First-principles data

compound	space group	case	observed	functional	remark	result
TaRhSi(100)	Pnma, #62	t_film = 9.5 Å	-	HSE	-	work function 4.74 eV
La3Ga4Cl	I4/mcm	Al substituting for Ga, 1 in 16	-	TM	-	density of states within about 0.4 eV of the Fermi level 0.398 states/eV per atom
MgV4S8	F-43m, #216	Te incorporated on the S sublattice (4-fold site), on 1 of 32 sublattice sites	-	r²SCAN	-	lattice constant a 9.883 Å; mean distance from the doped site to its 4 nearest neighbours 2.916 Å; change in volume per atom 0.416 %
Sr4PbSe5(100)	I4/m, #87	t_film = 9.8 Å	-	HISS+SOC	-	electron affinity 2.50 eV
GaS	Pnnm	neutral Ga vacancy, 64-atom cell, S-rich	-	r2SCAN+rVV10	doubtful: it relaxed to a cell whose proportions differ from the given one's by over 8%	formation energy 2.15 eV
HfTe4	P4/mcc	-	-	PET-OMat-S (machine-learned potential)	-	shear modulus (Hill average) 18.71 GPa; Young's modulus (Hill average) 44.25 GPa; elastic constant C11 68.69 GPa; elastic constant C12 5.72 GPa; elastic constant C13 3.70 GPa; elastic constant C33 48.49 GPa
Ba4MgZn3Ge4	Imm2, #44	-	-	r²SCAN	-	density of states within about 0.4 eV of the Fermi level 0.251 states/eV per atom; energy of mixing from BaZnGe and BaMgGe in the P63/mmc structure 12.63 meV/atom
Lu2O3 (lutetium(III) oxide)	R-3c, #167	-	Lu2O3 (bcc, Ia-3): density 9.42 g/cm³	HSE	-	lattice constant a 5.648 Å; lattice constant c 14.90 Å; density 9.630 g/cm³; mean distance to the nearest neighbour 2.190 Å; shortest distance between two atoms 2.190 Å
Na2PdH6(111)	Fm-3m, #225	t_film = 12.5 Å	-	r²SCAN	-	ionization potential 5.96 eV
WTe2 (tungsten telluride)	-	Se incorporated on the Te sublattice in a sheet, Se doping level: 12.5%	-	DFT-LDA	doubtful	electron affinity 3.96 eV
Ag3SO4F	P-43m, #215	Cd incorporated on the Ag sublattice, on 1 of 12 sublattice sites	-	optB88-vdW	doubtful: it includes the strain energy of another functional's geometry	substitution energy -0.85 eV
ZrPdGe	Pnma, #62	Ti incorporated on the Zr sublattice, Ti doping level: 6.25%	-	HSE	-	calculated gap between filled and empty levels 0.000 eV
Cd2HgTe3	P-4m2, #115	neutral vacant Cd site (site 2 of 3), 24-atom supercell, elemental reference states	-	r²SCAN	-	formation energy 2.72 eV
Na3LiWO5	P-1, #2	-	-	HSE	-	calculated band gap 5.13 eV
RuAl3	P4_2/mnm, #136	B incorporated on the Al sublattice (9-fold site), on 1 of 24 sublattice sites	-	MS2	-	calculated gap between filled and empty levels 0.000 eV
Sc3RuGa3Ge2	P31m, #157	-	-	GGA-PBEsol	-	density of states within about 0.4 eV of the Fermi level 0.328 states/eV per atom
Zr6Sn2O	P4/mnc, #128	-	-	r²SCAN	-	density of states within about 0.4 eV of the Fermi level 0.636 states/eV per atom
Mg2ZrRh	C2/m, #12	neutral Rh-on-Mg antisite (12-fold site), supercell of 32 atoms	-	r²SCAN	-	density of states within about 0.4 eV of the Fermi level 0.548 states/eV per atom
Pt3In8Ga(111)	Pm-3m, #221	t_film = 11.1 Å	-	r2SCAN+SOC	-	work function 4.18 eV
Ta4VPd	Amm2, #38	-	-	MACE-MPA-0 (machine-learned potential)	-	volume 16.9 Å³ per atom
CdB2	P6/mmm	-	-	GGA-PBEsol	-	density of states within about 0.4 eV of the Fermi level 0.232 states/eV per atom
Po2S3O	Pn-3m, #224	-	-	r²SCAN	-	density 6.686 g/cm³; mean distance to the nearest neighbour 2.775 Å; lattice constant a 6.410 Å; mean distance from O to its 4 nearest neighbours 2.775 Å; mean distance from S to its 4 nearest neighbours 2.775 Å
Heusler Zr2TiAl(110)	-	t_film = 9.5 Å	-	HSEsol	-	calculated band gap 0.00 eV
CaPdAg	Imma	-	-	HSE	-	bulk modulus 73 GPa